First-principles data

The reaction Si-H + H2 → Si-H + H2 of one molecule with one Si-H bond in hydrogenated amorphous silicon carbon nitride (SiCN:H) with 39 at.% H (model composition Si<sub>36</sub>N<sub>22</sub>C<sub>28</sub>H<sub>54</sub>) (at one 1.49 Å bond picked as typical, with the attacked Si bonded to 1 H, 1 N and 2 C, and the leaving H to 1 Si, before the molecule comes) was studied in r2SCAN+rVV10 (remark: the glass is a bond-switching model), where its net charge on the attacked Si by Bader partitioning equals 2.83 e and its net atomic charge of the leaving H from Bader analysis equals -0.67 e.